Computed values

[r²SCAN+rVV10] LiCu3Bi8Te2 (R-3m): magnetization M = 0.00 μ_B/atom